Computed values

NbS₄Ti [P6̄m2], neutral Ti-site vacancy, supercell of 24 atoms by PBE+D3(BJ) -> electronic density of states near the Fermi level (within about 0.4 eV) 0.596 states/eV per atom
MoS₄V [P6̄m2], P-on-S substitution (next to 3 Mo), 1 of 16 replaced by vdW-DF -> electronic density of states near the Fermi level (within about 0.4 eV) 0.386 states/eV per atom, spin polarization P close to the Fermi level -24.22 %, net magnetic moment of the simulation cell (spin only) 3.325 μB, largest single-site spin moment (m_max) 0.895 μB
MnP-type PtSi, As-on-Si substitution, 1 of 16 replaced by LDA -> electronic density of states near the Fermi level (within about 0.4 eV) 0.282 states/eV per atom
Ni₅Pd₃ [Pm], Co-on-Pd substitution (next to 4 Ni and 8 Pd), with 8.33% cobalt by GGA-PBEsol -> electronic density of states near the Fermi level (within about 0.4 eV) 1.581 states/eV per atom, spin polarization P close to the Fermi level -66.88 %, net magnetic moment of the simulation cell (spin only) 19.53 μB, largest single-site spin moment (m_max) 1.998 μB
As₂Ga₃N [P3m1], Se-on-As substitution (site 2 of 2), 1 of 8 replaced by rSCAN -> electronic density of states near the Fermi level (within about 0.4 eV) 0.075 states/eV per atom
MoSe₄Ti [P6̄m2] by optB88-vdW -> electronic density of states near the Fermi level (within about 0.4 eV) 0.331 states/eV per atom
RuCuAl [Fmmm] by GGA-PBEsol -> electronic density of states near the Fermi level (within about 0.4 eV) 0.561 states/eV per atom
NbSi₄Ti [F222], Zr-on-Ti substitution, with 25% zirconium by AM05 -> electronic density of states near the Fermi level (within about 0.4 eV) 0.267 states/eV per atom
CoIrSi₂Y [I4̄m2], neutral interstitial H, supercell of 25 atoms by GGA-PBE -> electronic density of states near the Fermi level (within about 0.4 eV) 0.450 states/eV per atom
Ag4AuCuSn6 [R-3] by GGA-PBEsol -> electronic density of states near the Fermi level (within about 0.4 eV) 0.367 states/eV per atom
Pt₃Si₄Ti [Pm] by r²SCAN -> electronic density of states near the Fermi level (within about 0.4 eV) 0.441 states/eV per atom
MoS₄Zr [P6̄m2], Nb-on-Mo substitution, with 11.1% niobium by GGA-PBE -> electronic density of states near the Fermi level (within about 0.4 eV) 0.213 states/eV per atom
MoTaW₆ [R3̄m], neutral Mo-site vacancy, supercell of 32 atoms by GGA-PBEsol -> electronic density of states near the Fermi level (within about 0.4 eV) 0.513 states/eV per atom
TaSnS2 [P63/mmc], neutral Ta vacancy, 32-atom cell by GGA-PBE (remark: doubtful: the k-mesh, or the interpolation on it, may be too coarse) -> electronic density of states near the Fermi level (within about 0.4 eV) 0.354 states/eV per atom
Ti5Ga3 [P63/mcm], Zn substituting for Ga, 16.7% Zn by GGA-PBE -> electronic density of states near the Fermi level (within about 0.4 eV) 1.069 states/eV per atom
Ga₂GePbTe₂ [C2/m] by rev-vdW-DF2 -> electronic density of states near the Fermi level (within about 0.4 eV) 0.131 states/eV per atom
NiPd₂PtSi₄ [Pm] by GGA-PBE -> electronic density of states near the Fermi level (within about 0.4 eV) 0.289 states/eV per atom
N₃Sc₂Y [I4/mmm] by GGA-PBE -> electronic density of states near the Fermi level (within about 0.4 eV) 0.039 states/eV per atom
Ag₃Al [Pm3̄m], neutral Ag-site vacancy, supercell of 32 atoms by GGA-PBE -> electronic density of states near the Fermi level (within about 0.4 eV) 0.333 states/eV per atom
Pt4S3Se5 [P3m1] by rev-vdW-DF2 -> electronic density of states near the Fermi level (within about 0.4 eV) 0.221 states/eV per atom
(101̄0) hcp Pt surface, thickness t = 4.8 Å by GGA-PBE -> electronic density of states near the Fermi level (within about 0.4 eV) 1.620 states/eV per atom
ε-OTi by GGA-PBEsol (remark: doubtful) -> electronic density of states near the Fermi level (within about 0.4 eV) 0.187 states/eV per atom
NaO₃Ti₂ [P3̄m1] by AM05 -> electronic density of states near the Fermi level (within about 0.4 eV) 0.315 states/eV per atom
BiKPb [Imma] by LAK (remark: doubtful: the k-mesh, or the interpolation on it, may be too coarse) -> electronic density of states near the Fermi level (within about 0.4 eV) 0.362 states/eV per atom